Calculated properties

Crystal & Symmetry & System & Functional & Minimum principal value of the onsite force-constant tensor Φ$_{ii}$ of the iron atom [eV/Å²] & on-site force constant of Fe along the intermediate principal axis [eV/Å²] & Maximum principal value of the onsite force-constant tensor Φ$_{ii}$ of the iron atom [eV/Å²] \\
\hline
cubic BN & - & Fe$_\text{B}$, q = -1, 4 unpaired spins & DFT (r2SCAN) & 24.9 & 24.9 & 34.7 \\
ZnTe & F$\bar{4}$3m, No. 216 & Fe$_\text{Zn}$, charge state 0, 4 unpaired spins & DFT (r2SCAN) & 6.4 & 6.4 & 6.5 \\